Relaxed structures from a DFT study of Mo(CH2CHCHCH2)3 adsorbed on Mo(110) precovered with 9.1 O per nm²

They can include metastable forms and reference structures, such as a clean host or a free molecule. Learned potentials proposed many of the starting structures, and made any amorphous part.

A slab (C12H18Mo101O16), relaxed in rev-vdW-DF2 with the first 50 atoms held:
147
Lattice="13.6343 0 0 -4.5448 12.8545 0 0 0 25" pbc="T T F"
Mo 0 0 6
Mo 2.727 0 6
Mo 5.454 0 6
Mo 8.181 0 6
Mo 10.907 0 6
Mo -0.909 2.571 6
Mo 1.818 2.571 6
Mo 4.545 2.571 6
Mo 7.272 2.571 6
Mo 9.998 2.571 6
Mo -1.818 5.142 6
Mo 0.909 5.142 6
Mo 3.636 5.142 6
Mo 6.363 5.142 6
Mo 9.089 5.142 6
Mo -2.727 7.713 6
Mo 0 7.713 6
Mo 2.727 7.713 6
Mo 5.454 7.713 6
Mo 8.181 7.713 6
Mo -3.636 10.284 6
Mo -0.909 10.284 6
Mo 1.818 10.284 6
Mo 4.545 10.284 6
Mo 7.272 10.284 6
Mo 0.909 1.286 8.226
Mo 3.636 1.286 8.226
Mo 6.363 1.286 8.226
Mo 9.089 1.286 8.226
Mo 11.816 1.286 8.226
Mo 0 3.856 8.226
Mo 2.727 3.856 8.226
Mo 5.454 3.856 8.226
Mo 8.181 3.856 8.226
Mo 10.907 3.856 8.226
Mo -0.909 6.427 8.226
Mo 1.818 6.427 8.226
Mo 4.545 6.427 8.226
Mo 7.272 6.427 8.226
Mo 9.999 6.427 8.226
Mo -1.818 8.998 8.226
Mo 0.909 8.998 8.226
Mo 3.636 8.998 8.226
Mo 6.363 8.998 8.226
Mo 9.089 8.998 8.226
Mo -2.727 11.569 8.226
Mo 0 11.569 8.226
Mo 2.727 11.569 8.226
Mo 5.454 11.569 8.226
Mo 8.181 11.569 8.226
Mo 9.969 2.598 10.444
Mo 6.356 5.154 10.426
Mo 5.433 7.707 10.416
Mo 1.811 10.268 10.429
Mo 7.218 10.322 10.434
Mo 0.92 12.846 10.446
Mo 2.726 0.021 10.473
Mo 10.867 0.025 10.453
Mo -0.016 0.052 10.456
Mo 1.814 2.581 10.459
Mo 4.544 2.577 10.457
Mo 7.266 2.561 10.464
Mo 12.682 2.614 10.483
Mo 0.896 5.148 10.457
Mo 3.631 5.129 10.451
Mo 9.09 5.154 10.451
Mo 11.787 5.179 10.469
Mo -0.033 7.726 10.455
Mo 2.711 7.699 10.453
Mo 8.146 7.732 10.484
Mo 10.878 7.753 10.477
Mo -0.922 10.307 10.47
Mo 4.519 10.298 10.473
Mo 9.953 10.325 10.49
Mo 3.646 12.839 10.484
Mo 6.357 1.236 12.57
Mo 11.725 1.474 12.635
Mo 8.159 3.895 12.593
Mo 7.22 6.404 12.565
Mo 3.537 8.903 12.622
Mo 9.006 1.248 12.7
Mo 3.628 1.279 12.732
Mo 0.846 1.418 12.715
Mo 5.464 3.772 12.694
Mo 2.665 3.852 12.698
Mo -0.07 3.963 12.713
Mo 10.798 4.106 12.727
Mo 4.511 6.312 12.688
Mo 1.739 6.425 12.696
Mo -0.995 6.531 12.705
Mo 6.181 8.908 12.658
Mo 0.809 8.986 12.691
Mo -1.945 9.102 12.71
Mo 8.913 9.25 12.695
Mo -0.065 11.556 12.689
Mo 5.554 11.572 12.66
Mo -2.807 11.684 12.728
Mo 8.141 11.884 12.655
Mo 9.85 6.718 12.845
Mo 2.631 11.452 12.759
O 7.183 10.369 13.702
O 3.22 7.295 13.848
O 2.309 2.214 13.914
O -0.564 2.304 13.876
O 4.127 4.693 13.871
O 1.367 4.795 13.899
O -1.366 4.889 13.91
O 5.941 7.322 13.853
O 0.445 7.359 13.898
O -2.228 7.498 13.943
O 2.299 9.74 13.888
O -0.485 9.926 13.89
O -3.275 10.068 13.894
O -1.336 12.499 13.908
O -4.142 12.637 13.92
O 5.245 2.166 13.994
C 9.765 0.274 14.578
H 10.325 3.26 14.594
C 9.353 3.858 14.587
H 7.595 5.923 14.718
C 8.639 6.289 14.699
C 1.521 12.116 14.738
C 8.311 0.508 14.771
C 9.669 5.295 14.793
C 8.888 7.706 14.778
H 5.475 12.046 14.757
H 5.539 0.207 14.879
Mo 7.182 2.701 14.854
H 7.988 8.309 14.943
C 2.955 12.135 14.868
H 10.464 0.871 15.18
H 1.014 11.267 15.206
H 10.583 5.556 15.341
H 9.768 8.057 15.324
H 3.417 11.285 15.387
H 8.957 3.311 15.529
H 5.89 5.52 15.529
H 8.187 1.237 15.656
C 5.948 4.498 15.901
H 4.98 4.005 15.979
H 5.118 2.139 16.659
C 7.027 4.126 16.708
C 6.165 1.844 16.751
H 7.842 4.827 16.908
H 6.323 0.791 16.992
C 7.153 2.779 17.154
H 8.03 2.485 17.736

A slab (C12H18Mo101O16), relaxed in rev-vdW-DF2 with the first 50 atoms held:
147
Lattice="13.6343 0 0 -4.5448 12.8545 0 0 0 25" pbc="T T F"
Mo 0 0 6
Mo 2.727 0 6
Mo 5.454 0 6
Mo 8.181 0 6
Mo 10.907 0 6
Mo -0.909 2.571 6
Mo 1.818 2.571 6
Mo 4.545 2.571 6
Mo 7.272 2.571 6
Mo 9.998 2.571 6
Mo -1.818 5.142 6
Mo 0.909 5.142 6
Mo 3.636 5.142 6
Mo 6.363 5.142 6
Mo 9.089 5.142 6
Mo -2.727 7.713 6
Mo 0 7.713 6
Mo 2.727 7.713 6
Mo 5.454 7.713 6
Mo 8.181 7.713 6
Mo -3.636 10.284 6
Mo -0.909 10.284 6
Mo 1.818 10.284 6
Mo 4.545 10.284 6
Mo 7.272 10.284 6
Mo 0.909 1.286 8.226
Mo 3.636 1.286 8.226
Mo 6.363 1.286 8.226
Mo 9.089 1.286 8.226
Mo 11.816 1.286 8.226
Mo 0 3.856 8.226
Mo 2.727 3.856 8.226
Mo 5.454 3.856 8.226
Mo 8.181 3.856 8.226
Mo 10.907 3.856 8.226
Mo -0.909 6.427 8.226
Mo 1.818 6.427 8.226
Mo 4.545 6.427 8.226
Mo 7.272 6.427 8.226
Mo 9.999 6.427 8.226
Mo -1.818 8.998 8.226
Mo 0.909 8.998 8.226
Mo 3.636 8.998 8.226
Mo 6.363 8.998 8.226
Mo 9.089 8.998 8.226
Mo -2.727 11.569 8.226
Mo 0 11.569 8.226
Mo 2.727 11.569 8.226
Mo 5.454 11.569 8.226
Mo 8.181 11.569 8.226
Mo 0.029 -0.001 10.448
Mo 7.255 2.531 10.441
Mo 9.99 2.522 10.4
Mo 12.697 2.562 10.414
Mo 0.884 5.146 10.448
Mo 9.128 5.116 10.439
Mo -2.649 7.714 10.447
Mo -0.894 10.305 10.446
Mo 6.368 12.839 10.415
Mo 2.724 0.002 10.45
Mo 5.434 0.003 10.469
Mo 1.786 2.593 10.5
Mo 4.526 2.567 10.465
Mo -1.794 5.12 10.487
Mo 3.622 5.133 10.514
Mo 6.387 5.111 10.473
Mo 0.027 7.704 10.454
Mo 2.77 7.726 10.452
Mo 5.526 7.689 10.467
Mo 8.252 7.682 10.457
Mo -3.577 10.274 10.464
Mo 1.824 10.287 10.461
Mo 4.576 10.275 10.452
Mo 7.329 10.261 10.464
Mo 3.63 12.841 10.458
Mo 0.881 1.285 12.559
Mo 8.179 3.561 12.624
Mo 10.775 3.738 12.566
Mo 5.503 11.42 12.595
Mo 8.182 11.46 12.624
Mo 9.183 1.139 12.706
Mo 11.775 1.122 12.653
Mo 6.388 1.212 12.711
Mo 3.601 1.326 12.702
Mo 5.514 3.815 12.694
Mo 7.489 6.281 12.7
Mo 4.765 6.423 12.72
Mo 10.273 6.502 12.687
Mo 2.022 6.633 12.681
Mo 6.532 8.853 12.711
Mo 9.295 8.886 12.693
Mo -1.625 9.021 12.711
Mo 3.815 8.982 12.706
Mo 1.027 9.085 12.659
Mo -2.696 11.525 12.738
Mo 2.797 11.531 12.714
Mo 0.066 11.618 12.668
Mo -0.291 3.619 12.833
Mo 2.572 3.983 12.841
Mo -0.771 6.391 12.796
O 1.013 5.028 13.537
O 9.42 4.926 13.715
O 2.119 0.392 13.849
O 3.944 3.03 13.824
O 6.812 10.559 13.836
O 7.782 0.323 13.896
O 4.922 0.387 13.896
O 6.814 2.848 13.914
O 6.065 5.441 13.887
O 3.324 5.669 13.882
O 7.91 7.912 13.873
O 5.118 8.052 13.924
O 2.337 8.199 13.909
O 4.136 10.63 13.895
O 9.482 10.581 13.865
O 1.373 10.696 13.894
C -1.496 10.48 14.647
C 10.703 0.846 14.71
C -0.519 1.901 14.722
C 12.158 0.803 14.816
C -0.59 8.164 14.801
H 0.496 1.52 14.928
Mo 11.141 5.147 14.922
C -1.694 9.062 14.919
H -0.513 10.88 14.93
C -0.635 3.336 15.039
C -0.654 6.706 14.998
H 0.404 8.599 14.973
H 10.189 1.748 15.05
H -2.29 11.107 15.071
H 5.687 12.782 15.079
H 8.048 12.715 15.167
H 0.317 6.275 15.28
H -2.644 8.723 15.326
H 0.276 3.741 15.501
H 12.127 3.514 15.72
H 8.68 6.087 15.695
H 9.52 7.691 15.824
H -1.356 6.479 15.866
C 9.606 6.612 15.943
H 8.866 4.005 16.012
C 9.894 3.797 16.323
H 10.09 2.745 16.529
C 10.431 6.107 16.973
C 10.589 4.719 17.155
H 11.07 6.782 17.551
H 11.341 4.371 17.868

A slab (C12H18Mo101O16), relaxed in rev-vdW-DF2 with the first 50 atoms held:
147
Lattice="13.6343 0 0 -4.5448 12.8545 0 0 0 25" pbc="T T F"
Mo 0 0 6
Mo 2.727 0 6
Mo 5.454 0 6
Mo 8.181 0 6
Mo 10.907 0 6
Mo -0.909 2.571 6
Mo 1.818 2.571 6
Mo 4.545 2.571 6
Mo 7.272 2.571 6
Mo 9.998 2.571 6
Mo -1.818 5.142 6
Mo 0.909 5.142 6
Mo 3.636 5.142 6
Mo 6.363 5.142 6
Mo 9.089 5.142 6
Mo -2.727 7.713 6
Mo 0 7.713 6
Mo 2.727 7.713 6
Mo 5.454 7.713 6
Mo 8.181 7.713 6
Mo -3.636 10.284 6
Mo -0.909 10.284 6
Mo 1.818 10.284 6
Mo 4.545 10.284 6
Mo 7.272 10.284 6
Mo 0.909 1.286 8.226
Mo 3.636 1.286 8.226
Mo 6.363 1.286 8.226
Mo 9.089 1.286 8.226
Mo 11.816 1.286 8.226
Mo 0 3.856 8.226
Mo 2.727 3.856 8.226
Mo 5.454 3.856 8.226
Mo 8.181 3.856 8.226
Mo 10.907 3.856 8.226
Mo -0.909 6.427 8.226
Mo 1.818 6.427 8.226
Mo 4.545 6.427 8.226
Mo 7.272 6.427 8.226
Mo 9.999 6.427 8.226
Mo -1.818 8.998 8.226
Mo 0.909 8.998 8.226
Mo 3.636 8.998 8.226
Mo 6.363 8.998 8.226
Mo 9.089 8.998 8.226
Mo -2.727 11.569 8.226
Mo 0 11.569 8.226
Mo 2.727 11.569 8.226
Mo 5.454 11.569 8.226
Mo 8.181 11.569 8.226
Mo 5.439 0.007 10.444
Mo 10.854 0.038 10.435
Mo 1.802 2.578 10.436
Mo 4.536 2.584 10.441
Mo 9.965 2.602 10.444
Mo 6.359 5.164 10.433
Mo 9.097 5.154 10.446
Mo 5.441 7.723 10.439
Mo 1.803 10.27 10.432
Mo 2.713 0.026 10.466
Mo 13.591 0.04 10.478
Mo 7.259 2.574 10.461
Mo 12.676 2.604 10.48
Mo 0.896 5.141 10.452
Mo 3.626 5.139 10.461
Mo 11.798 5.16 10.479
Mo -2.729 7.726 10.461
Mo -0.018 7.715 10.452
Mo 2.72 7.701 10.457
Mo 8.17 7.722 10.47
Mo -0.924 10.304 10.467
Mo 4.509 10.296 10.473
Mo 7.227 10.324 10.467
Mo 9.971 10.314 10.48
Mo 3.624 12.853 10.485
Mo 6.31 1.27 12.559
Mo 11.654 1.383 12.623
Mo 2.692 3.864 12.63
Mo 8.17 3.903 12.593
Mo 7.249 6.437 12.565
Mo 0.806 1.34 12.655
Mo 3.547 1.322 12.714
Mo 8.954 1.262 12.717
Mo 5.476 3.807 12.691
Mo 0 3.893 12.73
Mo 10.828 4.073 12.715
Mo 4.553 6.403 12.695
Mo -0.947 6.499 12.7
Mo 1.788 6.475 12.69
Mo 0.823 9.008 12.684
Mo 3.561 8.989 12.682
Mo 6.319 9.028 12.698
Mo -1.896 9.077 12.705
Mo 9.028 9.164 12.685
Mo -0.118 11.583 12.701
Mo 5.354 11.62 12.689
Mo -2.844 11.655 12.708
Mo 7.985 11.718 12.691
Mo 9.906 6.66 12.839
Mo 2.503 11.522 12.752
O -0.58 2.234 13.827
O 4.114 4.726 13.813
O 6.008 7.345 13.849
O -1.32 4.84 13.895
O 1.429 4.782 13.864
O 3.244 7.337 13.874
O 0.486 7.372 13.891
O -2.17 7.458 13.936
O 2.249 9.805 13.903
O -3.207 10.043 13.899
O -0.477 9.957 13.896
O 4.988 9.987 13.855
O 7.68 10.089 13.868
O -4.218 12.6 13.85
O -1.407 12.569 13.9
O 5.16 2.191 13.972
C 9.682 0.352 14.642
H 10.298 3.175 14.617
C 9.354 3.801 14.594
H 7.654 5.885 14.712
C 8.704 6.236 14.72
C 8.226 0.556 14.803
Mo 7.112 2.754 14.845
C 9.714 5.225 14.795
C 8.962 7.638 14.825
C 1.444 12.155 14.765
H 5.461 0.244 14.915
C 2.88 12.175 14.87
H 5.46 12.158 14.851
H 8.077 8.251 14.998
H 10.353 1.012 15.21
H 0.948 11.297 15.227
H 10.64 5.469 15.33
H 9.863 7.981 15.338
H 3.358 11.312 15.351
H 8.9 3.287 15.53
H 5.867 5.603 15.493
H 8.061 1.27 15.686
C 5.906 4.584 15.877
H 4.928 4.113 15.973
H 5.04 2.25 16.656
C 6.984 4.2 16.681
C 6.08 1.937 16.761
H 7.813 4.887 16.871
H 6.216 0.884 17.012
C 7.084 2.857 17.147
H 7.959 2.554 17.728

A slab (C12H18Mo101O16), relaxed in rev-vdW-DF2 with the first 50 atoms held:
147
Lattice="13.6343 0 0 -4.5448 12.8545 0 0 0 25" pbc="T T F"
Mo 0 0 6
Mo 2.727 0 6
Mo 5.454 0 6
Mo 8.181 0 6
Mo 10.907 0 6
Mo -0.909 2.571 6
Mo 1.818 2.571 6
Mo 4.545 2.571 6
Mo 7.272 2.571 6
Mo 9.998 2.571 6
Mo -1.818 5.142 6
Mo 0.909 5.142 6
Mo 3.636 5.142 6
Mo 6.363 5.142 6
Mo 9.089 5.142 6
Mo -2.727 7.713 6
Mo 0 7.713 6
Mo 2.727 7.713 6
Mo 5.454 7.713 6
Mo 8.181 7.713 6
Mo -3.636 10.284 6
Mo -0.909 10.284 6
Mo 1.818 10.284 6
Mo 4.545 10.284 6
Mo 7.272 10.284 6
Mo 0.909 1.286 8.226
Mo 3.636 1.286 8.226
Mo 6.363 1.286 8.226
Mo 9.089 1.286 8.226
Mo 11.816 1.286 8.226
Mo 0 3.856 8.226
Mo 2.727 3.856 8.226
Mo 5.454 3.856 8.226
Mo 8.181 3.856 8.226
Mo 10.907 3.856 8.226
Mo -0.909 6.427 8.226
Mo 1.818 6.427 8.226
Mo 4.545 6.427 8.226
Mo 7.272 6.427 8.226
Mo 9.999 6.427 8.226
Mo -1.818 8.998 8.226
Mo 0.909 8.998 8.226
Mo 3.636 8.998 8.226
Mo 6.363 8.998 8.226
Mo 9.089 8.998 8.226
Mo -2.727 11.569 8.226
Mo 0 11.569 8.226
Mo 2.727 11.569 8.226
Mo 5.454 11.569 8.226
Mo 8.181 11.569 8.226
Mo 10.863 0.005 10.438
Mo 13.59 0.042 10.437
Mo 1.84 2.588 10.416
Mo -1.792 5.162 10.445
Mo 2.679 7.72 10.441
Mo 5.42 7.695 10.444
Mo 8.155 7.719 10.443
Mo 4.457 10.259 10.41
Mo 7.202 10.26 10.422
Mo 5.418 0.024 10.483
Mo 8.122 0.021 10.462
Mo 2.704 0.063 10.465
Mo -0.889 2.562 10.473
Mo 4.596 2.564 10.462
Mo 7.332 2.581 10.45
Mo 10.02 2.552 10.483
Mo 3.642 5.134 10.451
Mo 6.373 5.138 10.472
Mo 0.905 5.155 10.454
Mo 9.12 5.167 10.472
Mo -0.051 7.737 10.48
Mo 10.881 7.75 10.463
Mo -0.98 10.318 10.477
Mo 1.734 10.305 10.482
Mo 9.945 10.33 10.469
Mo 0.106 3.966 12.648
Mo 9.912 6.486 12.634
Mo 5.043 11.462 12.618
Mo 7.695 11.478 12.591
Mo -3 11.69 12.596
Mo 9.339 1.184 12.721
Mo 3.687 1.406 12.698
Mo 2.849 3.94 12.66
Mo 8.253 3.935 12.668
Mo 5.555 3.95 12.652
Mo 11.02 3.968 12.65
Mo 1.765 6.521 12.656
Mo 4.486 6.505 12.702
Mo 7.202 6.483 12.711
Mo -1.014 6.564 12.747
Mo 3.451 9.008 12.674
Mo 6.167 8.987 12.685
Mo 8.923 9.017 12.705
Mo 0.713 9.057 12.732
Mo -0.254 11.629 12.734
Mo 2.401 11.599 12.745
Mo 12.109 1.263 12.821
Mo 6.566 1.441 12.805
Mo 1.093 1.496 12.782
Mo -2.018 9.091 12.788
O 8.995 12.771 13.561
O 6.274 12.678 13.724
O 10.777 2.319 13.772
O 1.508 4.899 13.832
O -3.446 10.171 13.805
O 4.235 4.822 13.881
O 6.927 4.822 13.894
O -1.212 4.868 13.871
O 9.702 4.88 13.858
O 0.497 7.381 13.893
O 3.152 7.387 13.896
O 5.886 7.374 13.921
O 8.627 7.379 13.897
O 4.829 9.922 13.886
O 7.547 9.914 13.878
O 2.173 9.965 13.892
C 8.086 2.166 14.43
Mo 5.395 0.179 14.605
H 8.492 3.173 14.683
C -0.62 9.792 14.71
H 8.879 1.46 14.784
C 2.559 2.276 14.79
C 0.086 2.355 14.796
C -2.07 7.656 14.758
H 0.35 9.283 14.848
H 2.547 3.368 14.913
H -1.288 6.903 14.936
C 1.302 1.628 15.002
H 0.09 3.422 15.041
H 10.595 7.318 15.139
C -1.757 9.01 15.098
C -0.562 11.233 15.079
C 3.813 1.654 15.182
H 12.804 1.864 15.151
C 6.863 1.952 15.229
H 3.601 12.271 15.283
H 1.282 0.617 15.417
H -1.549 11.595 15.41
H 6.375 2.884 15.533
H 4.48 2.425 15.582
H -2.544 9.557 15.621
H 3.635 0.851 15.937
H 0.141 11.327 15.94
C 2.723 12.425 15.916
C 6.768 0.863 16.18
H 2.551 11.63 16.644
H 6.166 1.044 17.079
